We ran r2SCAN+rVV10 on a wurtzite-phase Al<sub>0.67</sub>Sc<sub>0.33</sub>N(0001) layer between two aluminum (111) contacts held at the same potential (abrupt-interface single-domain slab with 8 cation planes, minority cations forming ordered zigzag chains, film lattice imposed in plane on fcc Al, polarization directed toward higher plane numbers) (remark: not checked against measurements; an electrode reconstructed) and found that its DOS at the Fermi level in cation layer 7 is 0.0083 per eV per cation and its DOS at the Fermi level in cation layer 8 is 0.067 per eV per cation.